Simulation summary

Crystal, Space group, Case, Functional, Surface energy σ [J/m2]
Co₂Pd₃Ni, "P3m1, trigonal", "(112̄0) face, film 5.3 angstroms in thickness", DFT (PBEsol), 2.15